At the r2SCAN meta-GGA level, ordered In0.5Ga0.5F3 (P-31c) shows a hole eff. mass (ab plane) of 11 m₀ and an effective mass of holes in the c direction of 13 m₀.